- Co2Al5 (R-3m), spin-paired calculation: r²SCAN (remark: doubtful: it includes the strain energy of another functional's geometry) energy difference ΔE relative to the calculation started from ferromagnetic (FM) order 89.53 meV per Co atom
- CoSnF6 (I4/m), AFM stacking of FM (110) layers: r²SCAN (remark: doubtful: the cells may differ in a second way, such as a distortion that only some of them made, so their differences needn't come from the stated change) energy difference ΔE relative to the calculation started from ferromagnetic (FM) order -482.0 meV per Co atom
- CoPd2 (C2/m), AFM stacking of FM (010) layers: AM05 (remark: doubtful: it includes the strain energy of another functional's geometry) energy difference ΔE relative to the calculation started from ferromagnetic (FM) order 201.9 meV per Co atom
- CoZr4N5 (I4/m), spins alternating (001) planes: r²SCAN (remark: doubtful) energy difference ΔE relative to the calculation started from ferromagnetic (FM) order 33.66 meV per Co atom
- TaCo4Au (F-43m), spin-paired calculation: HSEsol (remark: doubtful: it includes the strain energy of another functional's geometry) energy difference ΔE relative to the calculation started from ferromagnetic (FM) order 780.7 meV per Co atom
- Nb2CoAl4 (Cm), AFM stacking of FM (001) layers: HSEsol (remark: doubtful: it includes the strain energy of another functional's geometry) energy difference ΔE relative to the calculation started from ferromagnetic (FM) order -0.53 meV per Co atom
- CoAu3In3Sn (Pmm2), AFM stacking of FM (001) layers: optPBE-vdW (remark: doubtful: it includes the strain energy of another functional's geometry) energy difference ΔE relative to the calculation started from ferromagnetic (FM) order 9.94 meV per Co atom
- Co3Pd2 (R-3m), no spin: SOGGA11 (remark: doubtful: it includes the strain energy of another functional's geometry) energy difference ΔE relative to the calculation started from ferromagnetic (FM) order 314.6 meV per Co atom